Simulation summary

hexagonal ZrMoS4 (space group P-6m2), chlorine replacing sulfur (ClS) (next to 3 Zr), substitution level 1/16 / DFT-LDA (remark: doubtful) / density of states within about 0.4 eV of the Fermi level: 0.274 states/eV per atom